cubic double perovskite Ba$_{2}$YMoO$_{6}$, bands: r2scan, kelvin: 600 by r2SCAN+DMFT on the frontier bands at 600 K, paramagnetic -> paramagnetic-state persistent on-site moment (one Cartesian component) from dynamical mean-field theory on the frontier bands 1 μB